With r²SCAN, we obtain for a Ga atom (bonded to 5 O; 3.97 Å from the defect) at an O vacancy (charge +2; the missing O was bonded to 3 Ga; nearest metals Ga at 1.8 Å, Ga at 2.1 Å, Ga at 2.8 Å, In at 3.1 Å and Ga at 3.5 Å) in amorphous ternary oxide containing indium and gallium in a mole ratio of 1 to 2 (remark: not checked against measurements; a learned potential made the glass; without the cell's charged background, about 0.2 eV higher per unit of positive charge; with the core hole its sign may differ) a Ga 1s BE shift (initial state only) vs. mean Ga BE of the defect-free film of 0.12 eV and an initial-state Ga 1s core-level binding energy shift relative to the same atom in the defect-free structure of 0.28 eV.
Calculations on the breaking of the Ti-O bond in a cluster model of TiO2, Ti(OH)3-OTi(OH)3, on reaction with F⁻ in the aqueous phase (1 M etchant, 3 more waters treated explicitly, bond from the metal to the incoming group forms first) with ωB97M-V/SMD//B3LYP-D4 (remark: this method missed its lab check; includes the metal's uptake of water; the metal may hold too few waters; forms with a further bridge, which can be much lower, were left out) yield an activation free energy from the separated reactants to the first transition state (Ti–F bond formation) at 25 °C of 15.1 kJ mol⁻¹, a Gibbs free energy of TS2 (Ti–O bond cleavage) relative to the separated reactants at 25 °C of 26.0 kJ mol⁻¹ and a free energy of the product complex with respect to the isolated reactants at 25 °C of 4.6 kJ mol⁻¹.